Computed values

According to r2SCAN, Ru3Cr in P63/mmc has a free-carrier plasma frequency of 5.02 eV, a Fermi velocity vF (rms) of 4.05 ×10⁵ m/s, a ρ0 × λ of 9.34 ×10⁻¹⁶ Ω m², a plasma frequency along the direction where it is lowest of 4.64 eV, a plasma frequency along the direction where it is highest of 5.70 eV and a resistivity–mean free path product along the best axis of 6.90 ×10⁻¹⁶ Ω m².
At the r2SCAN+U level, MnZnP2O7 in P21/c shows a Bader volume averaged over Zn sites of 10.0 Å³, a Bader volume averaged over Mn sites of 10.4 Å³, a Bader volume averaged over P sites of 2.7 Å³ and a Bader volume averaged over O sites of 14.2 Å³.
According to r2SCAN+rVV10, AcCeCs2Se4 in P2/m has an average electron effective mass of 24.00 mₑ.
According to r2SCAN+U shifted to the HSE06 gap, Ti2VO10P2 in P21/c has a calculated absorption onset relative to the band gap of 0.07 eV, a lowest photon energy with direct absorption coefficient α_dir ≥ 10 μm⁻¹ of 2.03 eV, an optical absorption coefficient for vertical transitions at a wavelength of 589 nm of 12 per μm and an ideal solar conversion efficiency of a 0.5 micron thick PV cell without phonon-assisted absorption of 24.1 %.
At the r2SCAN level, Nb3Y2Si4 in P41212 shows a Bader volume averaged over Y sites of 14.8 Å³, a Bader volume averaged over Nb sites of 16.4 Å³ and a Bader volume averaged over Si sites of 20.9 Å³.
At the r2SCAN shifted to the HSE06 gap level, NpScLiS4 in Imma shows a n (E ∥ a, λ = 589 nm) of 2.40, a refractive index for 589 nm light polarised parallel to the b-axis of 2.51 and a refractive index along the c axis at 589 nm of 2.47.
At the r2SCAN level, Mg2CaBa2 in P21/m shows a DOS(EF) of 0.69 per eV per atom.
At the r2SCAN+SOC level, Rb3TeSe in P-6 shows a valence-band spin-splitting energy of 2 meV and a conduction-band spin splitting Δc of 0.00 meV.
At the r2SCAN level, MoAc3N5 in I4/mcm shows an average electron effective mass of 1.10 mₑ.
At the r2SCAN+U level, ULiNa2Br6 in P21/c shows an EFG tensor eigenvalue Vzz for Na of -0.43 ×10²¹ V/m², an electric field gradient asymmetry η at the sodium nucleus of 0.95, a modulus of the sodium nuclear quadrupole coupling e²Qq/h of 1.08 MHz, a highest ν_NQR(Na) of 0.616 MHz, an EFG tensor eigenvalue Vzz for Li of 0.054 ×10²¹ V/m² and an electric field gradient asymmetry η at the lithium nucleus of 0.45.
According to r2SCAN, AlCo4CuSe8 in F-43m has a Bader volume averaged over Cu sites of 15.5 Å³, a Bader volume averaged over Co sites of 10.3 Å³, a Bader volume averaged over Al sites of 6.6 Å³ and a Bader volume averaged over Se sites of 24.0 Å³.
According to r2SCAN+rVV10, Y2SrSe3 in P-3m1 has a shortest Y–Se distance of 2.85 Å and a shortest Sr–Se distance of 3.05 Å.